Within r2SCAN+rVV10, Tl2NbBr4Cl2 (space group C2/m) is found to have an energy separation to the next valence band of the same spin of 1.62 eV.
CaMn2Sb2 (space group P-3m1) was studied in r2SCAN+rVV10, where its energy separation to the next valence band of the same spin equals 0.00 eV.